First-principles data

H interstitial in 1:1:2 (In:Ga:Zn) amorphous In-Ga-Zn oxide, 162-atom supercell, sample 5, E_F at the CBM, referenced to ½H₂ | r²SCAN (remark: a learned potential made the glass; not checked against measurements; the trap may ionise in a larger cell; includes a lasting rearrangement of the glass) | minimum E_form over sites (q = -1, hydroxyl next to 2 trapped electrons): 0.59 eV
Si (Fd3̄m), O_i at the 90° Shockley partial, Burgers vector 1/6⟨112⟩, line along ⟨110⟩, glide plane (111), core structure: glide set, with the single-period reconstruction, one defect per 15.4 Å of line | r²SCAN | shortest interatomic distance from O in the bulk crystal (charge state 0): 1.61 Å | Lowdin charge of O, bulk defect in charge state 0: -0.81 e | V_rel in bulk (charge state 0): 12.3 Å^3
Al(CH₃)F₂_ads on molybdenum (321) | optB88-vdW//rev-vdW-DF2 (remark: the same calculation in rev-vdW-DF2 missed its lab check on binding energies) | harmonic Gibbs free energy of adsorption at 10 Pa and 200 °C: -1.09 eV | harmonic Gibbs free energy of adsorption at 10 Pa and 300 °C: -0.82 eV | harmonic Gibbs free energy of adsorption at 10 Pa and 400 °C: -0.56 eV
amorphous InGaZnO4 (cooled at 270 K/ps), O atom (bonded to 1 Ga and 3 Zn; 2.72 Å from the defect) at interstitial H (charge -1; as a hydroxyl; nearest metals Ga at 2.5 Å, Ga at 2.6 Å, Zn at 2.6 Å, Ga at 2.8 Å and Zn at 2.9 Å) | r²SCAN (remark: such values missed their lab check; a learned potential made the glass; it may ionize in a larger cell; metals trap two of the electrons, and in HSE06 such forms are almost never as stable as charge +1) | ¹⁷O quadrupolar coupling constant C_Q: 2.56 MHz | EFG asymmetry parameter η: 0.78
Pca2_1 HfO₂ (001) slab in vacuum (6 cation layers), biaxially strained by +3%, bare surfaces, polar axis [001], surface polarity assigned as cut | r²SCAN+rVV10 (remark: this method missed its lab check; the film left that phase as it relaxed, and what it became depends on the search) | interlayer relaxation between cation layers 1 and 2 relative to the bulk (numbered from the positive polar surface): -12.2 % | interlayer relaxation between cation layers 2 and 3 relative to the bulk (numbered from the positive polar surface): 11.9 % | interlayer relaxation between cation layers 3 and 4 relative to the bulk (numbered from the positive polar surface): -10.3 % | interlayer relaxation between cation layers 4 and 5 relative to the bulk (numbered from the positive polar surface): 11.9 % | interlayer relaxation between cation layers 5 and 6 relative to the bulk (numbered from the positive polar surface): -12.2 %
Si dangling bond (back-bonded to two Ge and one Si) near the HfO₂/SiO₂/Si₀.₇₅Ge₀.₂₅(001) interface with Si₀.₇₅Ge₀.₂₅ strained to Si, 0.6 Å into the Si0.75Ge0.25 from interface 4, the lower (001) face of Si0.75Ge0.25 against SiO2, total charge 0, reaction: Si• + H2O → Si-OH + H | r²SCAN + harmonic transition-state theory (remark: one path at one site in one model; the released atom ends up bonded, not free; may include a change elsewhere in the stack; only H's modes are counted; no tunnelling; not checked against measurements) | KIE (k_H/k_D) of the forward reaction at 125 °C: 6.9 | KIE (k_H/k_D) of the forward reaction at 400 °C: 3.1 | k_H/k_D for the reverse reaction at 125 °C: 3.0 | k_H/k_D for the reverse reaction at 400 °C: 2.0
SiO₂ (P3₁21), trigonal α-quartz lattice, (112̄0)[0001] shear loading, other strains unconstrained | r²SCAN (remark: the indices depend on the axes' setting, which may be turned 180° about c from the usual one) | shear stress based on instantaneous area at a shear strain γ of 1.4%: 0.75 GPa | shear stress based on instantaneous area at a shear strain γ of 3.5%: 1.78 GPa | shear stress based on instantaneous area at a shear strain γ of 7%: 3.32 GPa | shear stress based on instantaneous area at a shear strain γ of 8.8%: 4.05 GPa | shear stress based on instantaneous area at a shear strain γ of 9.6%: 4.26 GPa | shear stress based on instantaneous area at a shear strain γ of 10.1%: 4.20 GPa
Ruddlesden-Popper Sr5Ti4O13, (001) film at +2% biaxial strain, space group Cmc21 | r²SCAN+rVV10 (remark: not checked against measurements) | mean distance between strontium and its coordinating neighbours: 2.721 Å | shortest nearest-neighbour bond length at Sr sites: 2.459 Å | effective number of nearest neighbors around Sr: 10.3 | maximum deviation of strontium from its ideal crystallographic position: 0.12 Å | mean distance between titanium and its coordinating neighbours: 1.951 Å | shortest nearest-neighbour bond length at Ti sites: 1.880 Å
single gas-phase pair of neutral Lu and Hf atoms, lowest electronic state found, unrestricted calculation | scalar-relativistic Hartree-Fock (remark: unlike r2SCAN's) | number of unpaired electrons (n_α − n_β) at r = 0.4 Å: 3 | number of unpaired electrons (n_α − n_β) at r = 0.45 Å: 3 | number of unpaired electrons (n_α − n_β) at r = 0.8 Å: 1 | number of unpaired electrons (n_α − n_β) at r = 0.9 Å: 3 | number of unpaired electrons (n_α − n_β) at r = 1.4 Å: 5 | number of unpaired electrons (n_α − n_β) at r = 1.5 Å: 5
Ni₃Mg₂Si Laves phase, r2SCAN-relaxed structure | PBEsol + Boltzmann transport with a constant mean free path (remark: not checked against measurements) | Δρ_⊥/ρ_0 (orbital, averaged over three axes, Bλ = 100 T·nm): 2.6 % | Δρ_⊥/ρ_0 (orbital, averaged over three axes, Bλ = 1000 T·nm): 76 % | three-axis-averaged longitudinal orbital magnetoresistance at Bλ = 100 T·nm: 1.4 % | three-axis-averaged longitudinal orbital magnetoresistance at Bλ = 1000 T·nm: 35 %
second intermediate in the aqueous oxidation of the Ge-Si bond of Ge(OSiH3)(SiH3)2-SiH3 (a cluster model of SiGe under its native oxide) by H2O2, 3 further explicit waters, etchant at 1 mol/L, multistep oxidation; at this point: with the bond broken and nothing in its place | ωB97M-V/SMD//B3LYP-D4 | partial charge on the central Ge from IAO population analysis: -0.04 e | IAO atomic charge on the departing Si atom: 1.02 e
TiAl (P4/mmm), B trapped at a vacancy of Ti, B next to 4 Ti and 8 Al | r²SCAN (remark: run without spin, though r2SCAN would give the crystal moments; rough, from a coarse k-mesh) | defect relaxation volume: -9.8 Å^3
bare Ru(0001), reaction Ru(EtCp)2 → C14H17Ru* + H* (by C-H scission; Ru(EtCp)2 = bis(ethylcyclopentadienyl)ruthenium) at a full inhibitor layer of isopropanol (bound by iPrOH → C3H7O* + ½ H2; 3.8 per nm²), 1.57 nm² cell | optB88-vdW//r²SCAN+rVV10 (remark: not checked against measurements; an unconfirmed saddle; the inhibitors move aside, over an unknown barrier) | transition-state energy relative to the separated reactants: 0.64 eV | E_TS − E_IS, with the adsorbed state as initial state (IS): 1.44 eV | E_TS(inhibited) − E_TS(uninhibited), each at its best site: 2.31 eV
(112̄0)-plane 180° domain wall of wz-Al₀.₆₆₇Yb₀.₃₃₃N, {11-20} inversion domain boundary, 240 sites, one random draw of the alloy disorder | r²SCAN+rVV10 | average bond length of Al in the domain interior: 1.926 Å | average bond length of Yb in the domain interior: 2.197 Å | average aluminum bond length at the domain wall: 1.920 Å | average ytterbium bond length at the domain wall: 2.224 Å
an extra Sb atom in amorphous Si3N4, charge +1, Fermi level at mid-gap, mean over cells' lowest sites | HSE06 on r²SCAN geometries (remark: not checked against measurements; a learned potential made the glass; the guest binds to a flaw of the glass in some cells) | dissolution energy with respect to a free Sb atom: 0.81 eV
Si–H oxidation reaction of Si(OH)₃-H with the HO₂⁻ ion in aqueous solution, reactants plus 3 explicit H2O, etchant conc. 1 M, multistep oxidative route | PBE0-D3(BJ)/SMD//B3LYP-D4 (remark: this method missed its lab check) | ΔG‡(25 °C, largest rise from reactants or any earlier minimum): 54.4 kJ/mol | log10 k (Eyring, per bond, k in s⁻¹, 25 °C, 1 M etchant): 3.3